Calculated properties

[r²SCAN+SOC] C20H26N4NiO8 [No. 2]: r2SCAN-calculated gap including spin-orbit effects = 1.78 eV
[r²SCAN+SOC] Ba3Sr2CaS6 [No. 12]: r2SCAN-calculated gap including spin-orbit effects = 2.55 eV
[r²SCAN+SOC] LaPoI [Pmmn]: r2SCAN-calculated gap including spin-orbit effects = 1.36 eV
[r²SCAN+SOC] Ba3P2O [No. 55]: r2SCAN-calculated gap including spin-orbit effects = 0.74 eV
[r²SCAN+SOC] C6H2Cl3OTl [No. 15]: r2SCAN-calculated gap including spin-orbit effects = 2.57 eV
[r²SCAN+SOC] K2Mo3As4O20 [C2/c]: r2SCAN-calculated gap including spin-orbit effects = 3.12 eV
[r²SCAN+SOC] K4CaZn3F12 [No. 229]: r2SCAN-calculated gap including spin-orbit effects = 5.20 eV
[r²SCAN+SOC] Pb2SbI [No. 166]: r2SCAN-calculated gap including spin-orbit effects = 0.00 eV